First-principles data

Formula & System & Functional & Se self-force constant (same in all directions) [eV/Å²] \\
\hline
β-SiC & selenium atom occupying a carbon lattice site, q = +1, 1 unpaired spin & DFT-PBEsol & 20.1 \\